Calculated properties

[ωB97M-V/SMD//B3LYP-D4 with 12 explicit outer waters] formation of [Hf(C6H4NO2)(OH)(H2O)5]²⁺ from [Hf(OH)2(H2O)6]²⁺ and C6H5NO2 with release of 2 H2O in aqueous solution, ligand, in any protonation state: picolinate (remark: not checked against measurements, and ωB97M-V/SMD's mean absolute error on binding constants is 2.5 log units): log_10 K (25 °C) = 6.8, standard molar Gibbs energy of reaction at 25 °C = -38.6 kJ/mol
[r²SCAN+rVV10] chlorine-passivated Si0.5Ge0.5(100)-2×1 surface (one Cl on each dimer atom), surface Ge atom (bonded to 3 Si, and to N of the adsorbate; 2.1 Å below the adsorbate-free surface's top heavy atom) beside intact adsorbed pyridine, θ = 0.82 nm⁻² (remark: one random arrangement of the alloy; a bond of the surface opens): minimum bond distance r_min(Ge–Si) = 2.40 angstrom, largest bonded Ge–Si distance = 2.45 angstrom, substrate–adsorbate bond distance d(Ge–N) = 2.00 angstrom
[PBEsol on r²SCAN+rVV10 geometries] substrate-free ZrO2 film 6 cation layers thick, cut parallel to the (001) plane of the monoclinic P21/c crystal, 2×1 lateral cell (54 Å²), no adsorbates, 1 substitutional Hf at Zr sites, dopants in cation layer 1 from the surface (remark: not checked against measurements): solution energy (taking up monoclinic HfO2 and giving off monoclinic ZrO2) = 0.085 eV per Hf, vacuum-level step change ΔΔE_vac (doped minus undoped, dopant side minus opposite side) = 0.04 eV
[optB88-vdW on rev-vdW-DF2 geometries] clean NiAl(110), ordered monolayer of C6H6O (R-OH → RO* + ½ H2, R = phenyl), coverage 3.46 molecules nm⁻², 2 per surface cell (remark: not checked against measurements): per-molecule reaction energy ΔEr (from the uncoated surface and gaseous reactant, ΔEr < 0 favorable) = -1.32 eV
[r²SCAN ΔSCF on HSE06 geometries] orthorhombic Hf0.5Zr0.5O2(100) film on an amorphous SiO2 substrate, Si atom (bonded to 4 O at 1.57 to 1.65 Å; 3.5 Å from the defect's centre; 0.9 Å into the amorphous SiO2 from the interface) at an O vacancy with 2 Al in place of Hf and Zr beside it (charge 0; 1.1 Å into the orthorhombic Hf0.5Zr0.5O2 from the interface) in a stack (remark: atoms' shifts narrowly missed their lab check; one small model of the interface; the alloy is an ordered stand-in; the frozen core made Si's shifts 12% too large in test molecules): Si 2p core-level shift (CLS) referenced to the same atom in the defect-free cell = 0.28 eV
[harmonic transition-state theory on r²SCAN+rVV10//rev-vdW-DF2] the reaction Al(CH3)2* → Al(CH3)* + CH3* on Pt(111) (remark: the same calculation in rev-vdW-DF2 missed its lab check on barriers; no saddle, as the path falls straight to the products; a reactant or product has no intact minimum): lg(k_rev/s⁻¹) at 300 °C, site-normalised, unit coverages = 8.1
[TASK] near-interface O vacancy in Al2O3/Ge(001), located 0.4 Å into the amorphous Al2O3 film from interface 1, the upper (001) germanium surface (remark: one site in one model; a metastable level in HSE06; includes a wider rearrangement of the stack; the carrier is trapped on other atoms nearby; its rebonding leaves an atom further out short of a bond; the same calculation in HSE06 missed its lab check): thermodynamic charge-state transition energy (-1/-2) from the top of the germanium valence band = 0.48 eV
[rev-vdW-DF2] surface reaction SiH3F_ads → SiH2F_ads + H_ads on NiSi(010) terminated by both Ni and Si atoms (axis convention b < a < c) (remark: this method missed its lab check; the barrier may be too low, as DFT didn't follow the whole path): transition-state energy relative to the adsorbed reactant = 0.14 eV, transition-state level on the energy profile, with the gas-phase reactant as zero = -0.76 eV
[HSE06] α-alumina (R-3c, #167), N_O-Mg_Al complex, charge -1, spin 1/2, about C1 symmetry, nucleus: Al with 1 N at 1.86 Å and 5 O at 1.86 to 2.01 Å, 1.86 Å from the atom with the most spin: ²⁷Al quadrupolar coupling constant = -9.26 MHz, electric field gradient asymmetry parameter = 0.27, N↑ − N↓ in the atom's Voronoi cell = 0.000 electrons, s-orbital spin population in the atom's PAW sphere = -0.004 electrons, spin-up minus spin-down p occupation in the atom's PAW sphere = -0.005 electrons, d-orbital spin population in the atom's PAW sphere = 0.002 electrons
[LC-ωPBE-D3(BJ)/SMD//B3LYP-D4] Ge–Si bond oxidation in GeH2F-SiH3 (SiGe cluster model) by aqueous H2O2, with 3 extra water molecules treated explicitly, 1 mol L⁻¹ etchant, oxidation via a multistep mechanism (remark: this method missed its lab check; ωB97M-V's barriers for Ge and SiGe are far above those from measured etch rates): Gibbs free energy barrier at 25 °C (largest rise from the reactants or any preceding minimum) = 123.5 kJ/mol, log10 of the Eyring rate constant per bond (s⁻¹) at 25 °C and 1 M etchant = -8.8
[PBEsol] W diffusion along the Σ3 (111)[1-10] symmetric tilt grain boundary in bcc Mo (remark: the same calculation in r2SCAN missed its lab check): energy change on segregation from the lowest-energy site in bulk Mo (negative if energetically favourable) = 0.00 eV
[r2SCAN] HfO2 (Pca21), Si on Hf's site next to a vacancy of O, charge +2, at a 3-fold site of O, C1 symmetry, local vibrational mode: the 2nd highest of 2, mainly a stretch of O-Si (remark: its lab check passed, but had no case like this; the structure may be metastable in r2SCAN; may lie within the host's longitudinal optical band): Δω_harm (²⁸Si→³⁰Si at defect Si) = -8.3 1/cm, change in harmonic vibrational frequency on ¹⁸O labelling of one ¹⁶O lying 1.67 Å from the Si of the defect = -14.8 1/cm
[HISS] near-interface N vacancy complexed with 2 H atoms for Si3N4 on the polar faces of Al0.25Ga0.75N, 1.2 Å into the a-Si3N4 layer from interface 1 with the (0001) metal face of Al0.25Ga0.75N (remark: one site in one model; the defect moves or rebonds away from this site; not checked against measurements): binding energy against dissociation into 2 free H atoms (positive = bound), with charge +3 conserved = 6.50 eV, binding energy relative to 2 atomic H (positive if bound), EF = 0 at the Al0.25Ga0.75N VBM = 6.50 eV
[PBEsol on HSE06 geometries] rutile germanium dioxide (P42/mnm, #136), Ga_Ge-Al_Ge complex, q = -1, S = 1/2, approximate Cs symmetry: N↑ − N↓ summed over all Al atoms = -0.01 electrons, N↑ − N↓ summed over all Ga atoms = 0.00 electrons, N↑ − N↓ summed over all Ge atoms = -0.03 electrons, N↑ − N↓ summed over all O atoms = 1.03 electrons
[r²SCAN ΔSCF on r²SCAN+rVV10 geometries] clean (110) surface of tantalum, Si atom (in ClSi; bonded to Cl, and to 4 Ta of the surface) of reacted SiCl4 (split into ClSi (on Ta) and 3 × Cl (on Ta)), θ = 0.81 nm⁻² (remark: its lab check passed, but had no case like this; other products may be lower): Si 2p3/2 binding energy (referenced to the Fermi level, calibrated to one measured line) = 98.90 eV
[r²SCAN+rVV10//rev-vdW-DF2] CH3OH adsorbed on Ru(0001) precovered with 1.9 chd per nm², 1.59 nm² cell, chd: 1,3-cyclohexadiene (remark: the same calculation in rev-vdW-DF2 missed its lab check on clean surfaces): E_ads (negative if bound) = -0.71 eV